Computed values

Crystal	Space group	Theory	Remark	Highest optical phonon frequency at Γ [1/cm]
AuYO2	R-3m	r2SCANh	without LO-TO splitting	668
CmTiMoO6	Pna21	r2SCAN+U	without LO-TO splitting	837
Ti2Cu3Na6GeO12	C2/m	DFT (r2SCAN)	without LO-TO splitting	644
scandium(III) sulfide	Cmc21	HSEsol	without LO-TO splitting	419
TbFeO3	R3c	r2SCAN+U	without LO-TO splitting	670
ScLi2Cs3Cl2F6	P-3m1	DFT (r2SCAN)	without LO-TO splitting	550
n = 2 Ruddlesden–Popper Ti2Sr3O7	-	DFT (r2SCAN)	without LO-TO splitting	689
Ga2InN3	Cc	r2SCANh	without LO-TO splitting	678